## gaseous RuH⁻, triplet, anion of: ruthenium monohydride
PBE0-D3(BJ)//ωB97X-D3(BJ) results
ΔE_elec (quintet − triplet): 0.31 eV

## gaseous WCl(OH), name: chloro(hydroxo)tungsten
r2SCAN-D4//ωB97X-D3(BJ) results
remark: a ground state's spin is unsure
ΔE_elec (quintet − triplet): -0.24 eV

## gaseous OsCl3⁺, triplet, cation of: osmium trichloride
B2GP-PLYP-D3(BJ)//ωB97X-D3(BJ) results
ΔE_elec (quintet − triplet): 0.59 eV

## gaseous Mo(NtBu)H⁻, triplet, anion of: (tert-butylimido)hydridomolybdenum
r2SCAN-D4//ωB97X-D3(BJ) results
remark: a ground state's spin is unsure
ΔE_elec (quintet − triplet): -0.15 eV

## gaseous Ru(OAc)⁺, triplet, cation of: (acetato)ruthenium
r2SCAN-D4//ωB97X-D3(BJ) results
ΔE_elec (quintet − triplet): 0.30 eV

## gaseous W(CO)(PH3), name: carbonyl(phosphine)tungsten
B2GP-PLYP-D3(BJ)//ωB97X-D3(BJ) results
ΔE_elec (quintet − triplet): 0.56 eV

## gaseous FeS2, name: iron disulfide
PBE0-D3(BJ)//ωB97X-D3(BJ) results
remark: the quintet is spin-contaminated, so the true gap may differ much; a ground state's spin is unsure
ΔE_elec (quintet − triplet): -0.06 eV

## gaseous MoH(CO)2⁺, triplet, cation of: dicarbonylhydridomolybdenum
ωB97M-V//ωB97X-D3(BJ) results
remark: a ground state's spin is unsure
ΔE_elec (quintet − triplet): 0.04 eV